Calculated properties

compound & system & method & remark & result \\
\hline
bare α-quartz SiO2(0001), closed by siloxane bridges & etch step (*O)4Si + HF(g) + HF(g) → (*O)3SiF + *OH + HF(g) (HF breaking the Si-O back bond, with a second HF as the proton's relay), 1.44 nm² slab model & r2SCAN+rVV10 & not checked against measurements & ΔE$_{ads}$ of the co-adsorbed reactant pair (negative if favorable) -0.71 eV; E(separated products) − E(separated reactants) -1.10 eV; relative energy of the adsorbed product state (separated reactants = 0) -0.95 eV \\
low-density amorphous InGaZnO$_4$ (5.24 g/cm³) & In atom (bonded to 5 O; 3.63 Å from the defect) at interstitial H (charge -1; as H on metal; nearest metals Zn at 1.7 Å, Zn at 1.8 Å, Ga at 3.3 Å, In at 3.5 Å and In at 3.6 Å) & r2SCAN & such values missed their lab check, which had only other elements; a learned potential made the glass; usually not the lowest form at this charge; includes a lasting rearrangement of the glass & C_Q (e²qQ/h) of ¹¹⁵In -338 MHz; EFG asymmetry parameter η 0.29 \\
fluorine incorporated in place of oxygen in an amorphous oxide of In, Ga and Zn in the atomic ratio 3:1:2 & per-site values, averaged & DD-PBE0 & a learned potential made the glass; not checked against measurements; the sites that gave a value needn't be typical & O vacancy filling energy relative to ½F$_2$ (q = 0 empty, q = +1 filled, E$_F$ at the CBM, negative if exothermic) -4.07 eV; O vacancy filling energy relative to ½F$_2$ (q = +2 empty, q = +1 filled, E$_F$ at the CBM, negative if exothermic) -4.65 eV \\
(0001) surface of ruthenium with every fcc hollow occupied by one hydrogen atom & surface Ru atom (bonded to 2 H and 9 Ru, and to C of the adsorbate; 0.2 Å above the adsorbate-free surface's top heavy atom) beside reacted CF2 (turned into CHF2 (with H from the slab, on Ru)), 0.99 nm⁻² coverage & PBEsol ΔSCF on r2SCAN+rVV10 geometries & its lab check passed, but had no case like this; other products may be lower & Ru 3d5/2 XPS peak position on a Fermi-referenced binding-energy scale calibrated with one measured line 279.85 eV; Ru 3d5/2 chemical shift referenced to the substrate's own Ru 3d5/2 line -0.14 eV \\
H-covered Si(001)-2×1 & band of the twist of SiH2 bonded to two Si (one mode per cell) at the reacting site before the step H* + H* → H2(g) (with both atoms from the first of two neighbouring top atoms that aren't dimerised (SiH-H and GeH-H); each site atom also has an outer H), 2.4 nm² cell & PBEsol & not checked against measurements; rough, from few k-points & total in-plane IR intensity per cell (both components added) 13 km/mol \\
amorphous HfO2 with 6.7 OH per nm² & reaction Si(nBu)(OH)3 → C4H11O3Si* + H* (by O-H scission; Si(nBu)(OH)3 = butyltrihydroxysilane), 1.19 nm² cell, gas at 10 Pa & transition-state theory on rev-vdW-DF2//r2SCAN+rVV10 & this method missed its lab check on sticking probabilities; one patch of a glass that a learned potential made; other bonds change too & log10 of the first-order rate constant for reaction of the adsorbed species, in s⁻¹, at 250 °C 11.3 \\
bare Mo(110) & ordered monolayer of the thiol C11H22S (R-SH → RS* + ½ H2, R = undec-10-enyl) & r2SCAN+rVV10 on rev-vdW-DF2 geometries & not checked against measurements; a small difference, which magnifies errors & reaction energy ΔE$_r$ per molecule inserted into the monolayer (from 3.58 to 4.09 molecules/nm², negative if downhill) -3.6 eV; reaction energy ΔE$_r$ per molecule inserted into the monolayer (from 4.09 to 4.77 molecules/nm², negative if downhill) -3.4 eV \\
a 3-atom Rh cluster on monolayer WS2 & lowest flat-lying form & r2SCAN+rVV10 & - & shortest Rh-Rh distance in the cluster 2.95 Å; min. distance to a surface sulfur atom 2.21 Å; cluster net charge from Bader analysis 0.45 e; net spin magnetisation of the cluster by Hirshfeld partitioning 2.1 μ_B; adhesion energy relative to the free cluster frozen in its supported geometry (positive = bound) 5.93 eV \\
Ti(CH3CH(CH3)O)4(NH) adsorbed on N/Ti-terminated TiN(100) & - & rev-vdW-DF2 & - & minimum adsorbate–surface Ti–N distance 2.12 Å; shortest Ti_ads–Ti_surf distance 2.94 Å; minimum adsorbate–surface O–Ti distance 1.99 Å; minimum adsorbate–surface N–Ti distance 1.95 Å; C–C bond length in the adsorbate 1.53 Å; d$_{max}$(Ti-O) within the adsorbate 2.19 Å \\
Sc-doped wurtzite GaN with Sc on 33.3% of cation sites & (0001)-oriented film at +1% biaxial strain, single Ga$_{32}$Sc$_{16}$N$_{48}$ special quasirandom structure, monodomain & r2SCAN+rVV10 & not checked against measurements & C11 278 GPa; C12 136 GPa; C13 122 GPa; C33 210 GPa; C44 83 GPa \\